* amorphous form of InGaZnO<sub>4</sub>, O atom (neighbours Ga at 1.84 Å (which has 4 O), Ga at 1.84 Å (4 O), Zn at 2.03 Å (4 O); 3.77 Å from the defect) at an O vacancy (charge 0; the missing O was bonded to 1 In and 2 Ga; nearest metals Ga at 1.9 Å, In at 2.2 Å, Ga at 3.0 Å, In at 3.0 Å and Zn at 3.5 Å): LAK on r2SCAN geometries (remark: such values missed their lab check; a learned potential made the glass; includes a lasting rearrangement of the glass) ¹⁷O quadrupolar coupling constant C_Q 4.95 MHz, η (EFG) 0.72
* quartz (silica) (P3<sub>2</sub>21), pair made of an interstitial H atom and a native O interstitial, charge +1, C1 symmetry, atom: the defect's O, with 1 H and 1 O as neighbours: r2SCAN single-atom spring constant k<sub>max</sub> along the stiffest direction with all other atoms clamped 46.0 eV/Å², middle eigenvalue of the on-site force-constant matrix with all other atoms held fixed 27.7 eV/Å², on-site force constant along the softest direction (all other atoms fixed) 3.88 eV/Å²